## Ca2Ta2O7 (space group Fd-3m)
HSE results
net moment: 0.0 μB/atom

## CaScIn6 (space group P4/mmm)
r²SCAN results
net moment: 0.0 μB/atom

## SmHf2Rh3 (space group P4/mmm)
GGA-PBEsol results
remark: 4f moments left out
net moment: 0.0 μB/atom

## HfTi2Tc (space group Immm)
r²SCAN results
net moment: 0.0 μB/atom

## B3 TiC
r²SCAN results
net moment: 0.0 μB/atom

## LiCo2P5O15 (space group Pc)
r²SCAN+U results
remark: the magnetic order is undecided
net moment: 0.0 μB/atom

## PdThTe2 (space group P3m1)
r²SCAN+rVV10 results
net moment: 0.0 μB/atom

## Ag4HgGe2S7 (space group Cc)
HSE results
net moment: 0.0 μB/atom

## LiAg11V12F72 (space group C2/m)
r²SCAN results
net moment: 0.0 μB/atom

## CaV2O6 (space group C2/m)
HSEsol results
net moment: 0.0 μB/atom

## Li14MgAu (space group Amm2)
r²SCAN+rVV10 results
net moment: 0.0 μB/atom

## Sr2Al3 (space group Fdd2)
r²SCAN results
net moment: 0.0 μB/atom

## ZnVB4C16N16 (space group P-3m1)
r²SCAN+rVV10 results
net moment: 0.0 μB/atom

## Zn17CrW18N36 (space group C2/m)
r²SCAN results
remark: the magnetic order is undecided
net moment: 0.1 μB/atom

## ErPd3Zn2 (space group P63/mmc)
r²SCAN results
remark: 4f moments left out
net moment: 0.0 μB/atom

## Ag16Mg7TeO32 (space group I-4)
GGA-PBEsol results
net moment: 0.0 μB/atom

## BaNiSi (space group P21/c)
r²SCAN results
net moment: 0.0 μB/atom

## YCoZn11 (space group C2/m)
r²SCAN+rVV10 results
net moment: 0.0 μB/atom

## Nb4Re (space group R-3m)
r²SCAN results
net moment: 0.0 μB/atom

## β-GeSe2 (space group P21/c)
r²SCAN+rVV10 results
net moment: 0.0 μB/atom

## Hf2Pd2Au (space group Cmcm)
DFT-LDA results
net moment: 0.0 μB/atom

## Ca2Cu (space group Pnma)
r²SCAN+rVV10 results
net moment: 0.0 μB/atom

## HfTaSe (space group P4/nmm)
optB86b-vdW results
net moment: 0.0 μB/atom

## Hf2CBi (space group P63/mmc)
r²SCAN results
net moment: 0.0 μB/atom